Simulation summary

B3LYP-D4/C-PCM with 12 explicit outer waters run on [Ru(C6H12NO4)(H2O)2]2+ in water, octahedral, doublet, ligand bound by 2 alcohol OH, 1 amine N and 1 carboxyl O, protonated at coordinated alcohol O ×2; ligand, in any protonation state: bicinate finished: average bond distance between Ru and the carboxyl O of the ligand = 1.998 angstrom, mean bond length from Ru to the ligand's alcohol OH = 2.008 Å, average Ru–N(amino) bond distance = 2.067 angstrom, mean Ru–O(water) bond distance = 2.124 angstrom, number of solute–outer water hydrogen bonds with the solute as donor = 6, no. of H-bonds accepted from outer H₂O = 4
B3LYP-D4/C-PCM with 12 explicit outer waters run on aqueous [Ru(C5H8NO2)(H2O)4]²⁺, octahedral, doublet, ligand bound by 1 amine N and 1 carboxyl O; ligand, in any protonation state: L-prolinate finished: average bond distance between Ru and the carboxyl O of the ligand = 1.989 angstrom, average Ru–N(amino) bond distance = 2.071 angstrom, mean Ru–O(water) bond distance = 2.080 angstrom, number of solute–outer water hydrogen bonds with the solute as donor = 8, no. of H-bonds accepted from outer H₂O = 3
B3LYP-D4/C-PCM with 12 explicit outer waters run on [Ru(C3H6NO2)(H2O)4]2+ in water, octahedral, doublet, ligand bound by 1 amine N and 1 carboxyl O; ligand, in any protonation state: β-alaninate finished: average bond distance between Ru and the carboxyl O of the ligand = 2.013 angstrom, average Ru–N(amino) bond distance = 2.071 angstrom, mean Ru–O(water) bond distance = 2.074 angstrom, number of solute–outer water hydrogen bonds with the solute as donor = 9, no. of H-bonds accepted from outer H₂O = 3
B3LYP-D4/C-PCM with 12 explicit outer waters run on aqueous [Ru(C2H3O2)(OH)(H2O)4]⁺, octahedral, doublet, ligand bound by 1 carboxyl O; ligand, in any protonation state: acetate finished: average bond distance between Ru and the carboxyl O of the ligand = 2.050 angstrom, mean Ru–O(hydroxo) distance = 1.969 angstrom, mean Ru–O(water) bond distance = 2.099 angstrom, number of solute–outer water hydrogen bonds with the solute as donor = 8, no. of H-bonds accepted from outer H₂O = 5